Computed values

- Zn2TeCl2 (space group C2/m): r2SCAN+D3(BJ) lattice parameter a 7.300 Å, length of lattice vector b 3.628 Å, length of lattice vector c 9.066 Å, calculated density 4.589 g/cc, average bond length from Te to its 6 closest atoms 2.811 Å
- Nb4Pd (space group Fmmm): vdW-DF3-opt2 mean density of states in a window of roughly ±0.4 eV centred on EF 1.019 states/eV per atom